Computed values

With DFT-r2SCAN, we obtain for F_i in Ti3GaC2 MAX phase a binding energy of one added F atom of 2.76 eV, a volume that one added F atom takes up of 5.4 Å³ and a change of the cell's net moment with one F atom added of 0.00 μB.
Calculations on interstitial F in Al3O3N in R-3m with DFT-r2SCAN (remark: in a cell of 14 atoms) yield a binding energy of one added F atom of -0.66 eV and a volume that one added F atom takes up of 10.5 Å³.